First-principles data

Formula & Symmetry & Case & Functional & Remark & Result \\
\hline
monoclinic K3Cu3W2S7 & P21, No. 4 & - & r2SCAN & - & heat of formation -0.87 eV/atom \\
orthorhombic SiS2 & Pna21, No. 33 & - & r²SCAN+rVV10 & - & magnetic moment 0.00 μB per atom \\
cubic Sr3CaBi12 & Im-3m, No. 229 & - & r²SCAN+rVV10 & - & B_0 49 GPa \\
orthorhombic PrYPt & Pnma, No. 62 & - & PBEsol & 4f moments left out & magnetic moment 0.00 μB per atom \\
SrBeF4 & P21/c & - & r2SCAN & - & elastic shear modulus 27 GPa; E 70 GPa \\
orthorhombic Sr23HgZr4O32 & Amm2, No. 38 & - & PBE0, of the electrons alone, at long wavelengths & - & index of refraction 1.809; birefringence δ 0.022 \\
hexagonal Ni9Sb8 & P-6m2, No. 187 & compare: mixture & BEEF-vdW & - & formation energy calculated with the BEEF-vdW functional -0.184 eV/atom; BEEF-vdW ensemble standard deviation of the formation energy 0.138 eV/atom; spread in the energy relative to the mixture of competing phases 15 meV atom⁻¹; ensemble fraction with E < E(competing-phase mixture) 10 % \\
monoclinic Rb3Zr2I6Br & C2/c, No. 15 & - & r²SCAN+rVV10 & - & B_0 17 GPa \\
K2NaAs & Cmcm & - & HSE06 & - & heat of formation -0.37 eV/atom \\
tetragonal Li2Rh2Pt2GeSi & P-4m2, No. 115 & - & r2SCAN & - & V/N 12.7 A^3/atom \\
triclinic Cr4O3(AsO4)2 & P-1, No. 2 & - & r2SCAN & - & magnetic moment 0.00 μB per atom \\
orthorhombic Sc2ZrGe5Te & Pmmn, No. 59 & - & r2SCAN & - & B_0 49 GPa \\